A neutral Au-on-Ag antisite in AuAg2Sn (P4/mmm) (32-atom cell, from the pure elements) was studied in vdW-DF-cx (remark: doubtful: it includes the strain energy of another functional's geometry), where its ΔE_f equals 0.0 eV.
Within SOGGA, CaCuBi(110) (F4̄3m, No. 216) (slab thickness = 9.3 Å) is found to have a density of electronic states g(E) within roughly 0.2 eV on either side of the Fermi level of 0.136 states/eV per atom.
Zr₃Co₂Au (P4/mmm, No. 123) was studied in MS2, where its spin polarization near the Fermi level equals 31.10 % and its largest local magnetic moment (spin contribution) equals 1.468 μB.
Ir incorporated on the Cd sublattice in cadmium cyanamide (R3̄m, No. 166) (1 in every 8 substituted) was studied in HSE06 hybrid DFT (remark: doubtful: a missing or small moment may come from starting with too little spin, or none), where its net magnetic moment of the simulation cell (spin only) equals 0.000 μB and its largest local magnetic moment (spin contribution) equals 0.000 μB.
The (11-20) surface of Mg2Pb2SnS5 (R3m) (7.9 Å film) was studied in PET-OMat-S (machine-learned potential) (remark: doubtful: the cells may differ in a second way, such as a distortion that only some of them made, so their differences needn't come from the stated change), where its surface formation energy equals 0.2 J m⁻².
Within DFT (PBEsol), CuInS2 (Pnma) is found to have a Hill-averaged shear modulus G_H of 28.88 GPa, a Young's modulus (Voigt–Reuss–Hill average) of 77.20 GPa, a polycrystalline Poisson's ratio ν (Hill average) of 0.336, a longitudinal sound velocity v_l (polycrystalline) of 4.722 km s⁻¹ and a shear sound speed (polycrystalline) of 2.345 km s⁻¹.
Within HSE06 hybrid DFT, a neutral Sr vacancy in Sr2AuZn4Sn3 (P-4m2) (30-atom cell) is found to have a density of electronic states g(E) within roughly 0.4 eV on either side of the Fermi level of 0.298 states/eV per atom.
Within HSE06 hybrid DFT, Sn incorporated on the Sb sublattice in Ti₄AuSbN₂ (P6̄m2, No. 187) (1 in every 4 substituted) is found to have a ΔE_sub of -0.2 eV.
Within r2SCAN meta-GGA, Cu incorporated on the Ru sublattice (next to 1 Hf and 7 Sc) in Sc₂HfRu₃ (P3̄m1, No. 164) (1 in every 18 substituted) is found to have a length of lattice vector a of 4.535 Å, a c of 11.09 Å, an average nearest-neighbor distance at the 8-coordinate dopant site of 2.808 Å and a per-atom volume change ΔV/V_0 of 0.158 %.
The (110) surface of Sc4CoNi3 (P4/mmm) (11.0 Å film) was studied in r2SCAN meta-GGA, where its spin polarization near the Fermi level equals 6.05 % and its largest local magnetic moment (spin contribution) equals 1.435 μB.
Within BEEF-vdW, La₃Cu(100) (Imm2, No. 44) (slab thickness = 9.0 Å) is found to have a calculated energy band gap of 0.0 eV.
Within rSCAN, P substituting for N (next to 4 Hf, 1 V and 1 W) in HfV2WN2 (P4mm) (25% P) is found to have a density of electronic states g(E) within roughly 0.4 eV on either side of the Fermi level of 0.602 states/eV per atom.